DFT results

1. alpha-Al$_{2}$O$_{3}$, interstitial Cu atom (Cu$_{\mathrm{i}}$), charge +3, spin 1, about S6 symmetry, nucleus: Al with 6 O at 1.80 to 2.11 Å, 2.85 Å from the atom with the most spin, mean of 6 alike: PBEsol on HSE06 geometries (remark: the isotropic part lacks core polarization) ²⁷Al isotropic hyperfine coupling constant -1.90 MHz, ²⁷Al dipolar hyperfine coupling b (A$_{∥}$ = a$_{iso}$ + 2b) 0.50 MHz